Within PBE0-D3(BJ), gaseous In(Me-amd)3 (Me-amd: N,N'-dimethylacetamidinato) is found to have a permanent electric dipole moment of 0.01 D, an energy of the highest occupied molecular orbital of -5.35 eV, a computed frontier orbital energy gap of 5.06 eV, a ZPE of 1028.2 kJ mol⁻¹, an absolute entropy at 298 K (standard state) of 764 J/(mol K) and an ω of the strongest IR band (harmonic) of 1625 cm-1.
the reaction Al(N(CH3)2)Cl2* → Al(N(CH3)2)Cl* + Cl* on Al-terminated θ-CuAl2(001) was studied in harmonic transition-state theory on r2SCAN+rVV10//rev-vdW-DF2 (remark: the same calculation in rev-vdW-DF2 missed its lab check on barriers), where its 200 °C forward rate constant, log10(k/s⁻¹) equals 7.8, its 300 °C forward rate constant, log10(k/s⁻¹) equals 8.7, its 400 °C forward rate constant, log10(k/s⁻¹) equals 9.3, its log₁₀(k_−1/s⁻¹), reverse step, per site with θ = 1 for each reacting adsorbate, T = 300 °C equals 9.4 and its common logarithm of the reaction probability per molecule striking the surface from the gas at 300 °C equals 0.0.
Within LAK on r2SCAN geometries, an O atom (bonded to 3 In and 1 Ga; 3.42 Å from the defect) at an O vacancy holding one H (charge -1; as H on metal; the missing O was bonded to 2 Ga and 1 Zn; nearest metals Zn at 1.5 Å, Ga at 1.7 Å, Ga at 2.1 Å, In at 3.3 Å and In at 3.8 Å) in amorphous InGaZnO4 of low density (5.24 g/cm³) (remark: such values missed their lab check; a learned potential made the glass; metals trap two of the electrons, and in HSE06 such forms are almost never as stable as charge +1) is found to have a C_Q(¹⁷O) of 1.63 MHz.
Within collision-limit rate theory on ωB97M-V//ωB97X-D3(BJ), the gas-phase protolysis CuCl + HN(CH3)2 → Cu(N(CH3)2) + HCl (remark: this method missed its lab check on rates; no saddle was found, and the real rate may be far lower; the pair may be trapped as a complex) is found to have an upper limit to log₁₀ k at 100 °C (high-pressure limit, k in cm³ molecule⁻¹ s⁻¹) of -30.9, an upper limit to log₁₀ k at 200 °C (high-pressure limit, k in cm³ molecule⁻¹ s⁻¹) of -26.3, an upper limit to log₁₀ k at 300 °C (high-pressure limit, k in cm³ molecule⁻¹ s⁻¹) of -23.3 and an upper limit to log₁₀ k at 400 °C (high-pressure limit, k in cm³ molecule⁻¹ s⁻¹) of -21.2.
Si substituting for Al at the coincidence interface of Al3Sc(111) with Ru(0001) (one solute atom per 0.87 nm², matched at 3:13 surface cells, rotated by 16.1°, Ru strained by 2.7% and 2.7%) was studied in RPBE (remark: the same calculation in r2SCAN missed its lab check; an idealized interface, with no sites tried inside the Ru; the conductor would break within itself first), where its effect of solute on work of separation, per solute atom, Rice-Wang (positive = cohesion-enhancing, negative = embrittling), Al₃Sc-side fracture surface carrying the solute equals -0.12 eV.
atomic N adsorbed on 4H-SiC(0001), with one H on each top Si atom (coverage 1.02 per nm², reacted: NH (with H from the surface, on Si)) was studied in ωB97M-V//r2SCAN+rVV10 (remark: not checked against measurements; other products may be lower), where its reactive adsorption energy relative to the gas-phase molecule (negative = exothermic) equals -3.62 eV.
Within r2SCAN with HSE06 band edges, a copper-for-yttrium substitution (CuY) in YAl₃N₄ (Cm) (ordered structure, atoms exchanged with the bulk elements) (remark: not checked against measurements) is found to have a midgap formation energy of 4.30 eV and a thermodynamically stable charge state at EF = E_VBM + Eg/2 of -1 e.
An H atom (of a hydroxyl; nearest O at 0.972 and 2.32 Å; its O has Zn at 2.01 Å (which has 4 O), Zn at 2.12 Å (4 O), In at 2.34 Å (5 O)) at interstitial H (charge -1; as a hydroxyl; nearest metals Zn at 2.4 Å, Zn at 2.6 Å, In at 2.7 Å, In at 2.7 Å and Zn at 2.8 Å) in amorphous In-Ga-Zn oxide (In:Ga:Zn = 2:1:3) was studied in r²SCAN (remark: such values missed their lab check, which had only other elements; a learned potential made the glass; it may ionize in a larger cell; metals trap two of the electrons, and in HSE06 such forms are almost never as stable as charge +1; includes a lasting rearrangement of the glass), where its ²H C_Q equals 0.283 MHz and its EFG asymmetry parameter η equals 0.04.
Within ωB97M-V/C-PCM//B3LYP-D4, Si–N bond cleavage by F⁻ in the silicon nitride cluster model Si(NH₂)₃-N(SiH₃)₂ in aqueous solution (extra explicit waters: 3, etchant: 1 M, mechanism: associative) (remark: this method missed its lab check; ωB97M-V's Si-N barriers are far below those from measured etch rates) is found to have a free energy of activation ΔG_act (25 °C, max. rise from reactants or any prior minimum) of 86.9 kJ mol⁻¹ and a log10 of the pseudo-first-order Eyring rate constant per bond in s⁻¹ at 25 °C and 1 mol/L etchant of -2.4.
The reaction CH3* → CH3(g) (desorption of a radical) at a surface Ga atom on otherwise clean GaAs(001)-c(4×4)α (a neighbouring As bears nothing, the dimer is the middle one of its block, 1.28 nm² cell) was studied in r2SCAN+rVV10, where its length of the Ga-C bond before it breaks equals 1.96 Å.
Ti(CH₃CH(CH₂)CH₃)I3 adsorbed on Al₃Ti(110) terminated by a layer of Al atoms was studied in RPBE//rev-vdW-DF2 (remark: the same calculation in rev-vdW-DF2 missed its lab check), where its ΔEf [Ti(s), CH₄(g), HI(g), H₂(g) reference] equals -0.67 eV.
Within PBE0-D3(BJ)//ωB97X-D3(BJ), gaseous Co(MeCp)(CO) (name: carbonyl(methylcyclopentadienyl)cobalt) (remark: not checked against measurements) is found to have an EA_adiab of 0.77 eV and a vertical detachment energy (VDE) of the anion of 1.26 eV.
Within optB86b-vdW on r2SCAN geometries, Co migration by the vacancy mechanism in V2N (P-31m) (on V's site, paired with a vacancy of V) (remark: the same calculation in r2SCAN missed its lab check; a lower path may be missing) is found to have an activation energy of diffusion at a fixed vacancy concentration of 2.16 eV.
Within scalar-relativistic r2SCAN, a neutral Rb atom interacting with a neutral Os atom in vacuum (lowest-energy electronic solution found, vs. two non-interacting atoms) (remark: not checked against measurements; lacks spin-orbit coupling, which matters here) is found to have a pair interaction energy at an interatomic distance of 1.1 Å of 143.6 eV, a pair interaction energy at an interatomic distance of 1.2 Å of 91.33 eV, a pair interaction energy at an interatomic distance of 1.3 Å of 58.58 eV, a pair interaction energy at an interatomic distance of 1.4 Å of 37.68 eV, a pair interaction energy at an interatomic distance of 1.5 Å of 24.01 eV and a pair interaction energy at an interatomic distance of 1.6 Å of 14.95 eV.
gaseous ZnH(OSiMe3)⁻ (doublet, anion of: hydrido(trimethylsiloxo)zinc) was studied in ωB97X-D3(BJ), where its ZPVE equals 3.246 eV.
Within LAK on r2SCAN geometries, an In atom (bonded to 6 O; 2.66 Å from the defect) at an O vacancy holding one H (charge -1; as H on metal; the missing O was bonded to 2 In and 2 Zn; nearest metals Zn at 1.8 Å, In at 2.0 Å, Zn at 2.3 Å, In at 2.7 Å and In at 3.7 Å) in amorphous oxide with a metal composition of In:Ga:Zn = 5:1:6 (remark: such values missed their lab check, which had only other elements; a learned potential made the glass; it may ionize in a larger cell; metals trap two of the electrons, and in HSE06 such forms are almost never as stable as charge +1) is found to have a ¹¹⁵In C_Q of 223 MHz.
Within r2SCAN+rVV10, AlMe2(OiPr) adsorbed on fluorinated β-Ga2O3(010), with 2.9 terminal F and 8.7 bridging F per nm² (intact molecule, surface coverage 0.73 nm^-2) (remark: the surface is metastable, as it has a lower form; at best metastable, as a reacted form is lower in r2SCAN+rVV10; a bond of the surface opens) is found to have a net Bader charge of the adsorbate of 0.31 e and an adsorbate-induced shift of the vacuum level of -0.83 eV.
Within HISS, As on Si's site next to a vacancy of O in alpha-quartz SiO2 (P3221) (net spin 1 μB at charge 0 and 0 μB at charge -1) (remark: such values missed their lab check) is found to have a FWHM at 0 K of the luminescence from electron capture by a centre of charge 0 of 0.61 eV and an emission bandwidth at 0 K for hole capture by a center of charge -1 of 0.61 eV.
Within scalar-relativistic MP2, a neutral Mo atom interacting with a neutral Rh atom in vacuum (head-on impact, CM-frame energies, lowest electronic state obtained) (remark: not checked against measurements; less sure, as one determinant describes the pair poorly; far from CCSD(T), as second order isn't enough) is found to have a minimum internuclear distance at a collision energy of 1 eV of 1.624 Å.
Within HISS, a Si vacancy near the interface of SiO2 on 4H-SiC(11-20) (site coordinated to 4 C in the 4H-SiC layer, at a distance of 6.8 Å from interface 2) (remark: one site in one model; the same calculation in HSE06 missed its lab check) is found to have a defect level (-1/-2) above EV of 4H-SiC of 2.86 eV and a defect level (-2/-3) above EV of 4H-SiC of 3.18 eV.
platinum ad-atom on a free-standing single sheet of hexagonal BN was studied in dielectric-dependent range-separated hybrid r2SCAN (remark: such values missed their lab check), where its (0/1+) charge transition level above the VBM equals 1.20 eV, its defect level ε(+1/0) with respect to the vacuum level equals -6.65 eV, its (1-/0) charge transition level above the VBM equals 5.39 eV and its defect level ε(0/-1) with respect to the vacuum level equals -2.46 eV.
the gas-phase dissociative ionization e⁻ + SO2F → SO2⁺ + F + 2 e⁻ was studied in r2SCAN-D4//ωB97X-D3(BJ) (remark: not checked against measurements), where its thermodynamic energy threshold E_thr at 0 K equals 14.18 eV.
Within r2SCAN + Boltzmann transport with a constant relaxation time, Y₃Os (Pnma) (at the r2SCAN equilibrium geometry, lattice constants ordered c < a < b) (remark: this method missed its lab check on Hall coefficients for a constant mean free path) is found to have an initial slope dρ_H/dB of the ordinary Hall resistivity for B ∥ a at 295 K (negative if electron-like) of -3.17 ×10⁻¹⁰ m³/C, a normal Hall coefficient at 295 K (low field along b, negative for n-type conduction) of -9.82 ×10⁻¹⁰ m³/C, a low-field ordinary Hall coefficient RH at 295 K for B ∥ c of -1.83 ×10⁻¹⁰ m³/C and an ordinary RH at 295 K (low-field limit, directional average, negative if electron-like) of -4.94 ×10⁻¹⁰ m³/C.
Within scalar-relativistic r2SCAN, a neutral O atom interacting with a neutral La atom in vacuum (different orbitals for different spins, lowest state found) is found to have a total spin squared ⟨S²⟩ at an interatomic distance of 0.2 Å of 0.75, a total spin squared ⟨S²⟩ at an interatomic distance of 0.25 Å of 0.75, a total spin squared ⟨S²⟩ at an interatomic distance of 0.3 Å of 0.75, a total spin squared ⟨S²⟩ at an interatomic distance of 0.4 Å of 3.76, a total spin squared ⟨S²⟩ at an interatomic distance of 0.45 Å of 3.76 and a total spin squared ⟨S²⟩ at an interatomic distance of 0.5 Å of 3.77.